Task: estimate the ωB97X-D3(BJ) result for gaseous Bi(OtBu)3⁺ (doublet, cation of: tris(tert-butoxo)bismuth).
Answer: minimum Bi–O distance between central atom and ligand 2.008 Å, maximum centre-to-ligand Bi–O distance 2.285 Å, minimum O-Bi-O angle 88 ° and θ<sub>max</sub>(O–Bi–O) 95 °